## 2H-ZnSe, +2% equibiaxial strain in (0001)
PET-MAD-S 1.6 (machine-learned potential) results
strain energy per atom: 6.782 meV per atom
avg. in-plane stress (+ = tension): 2.338 GPa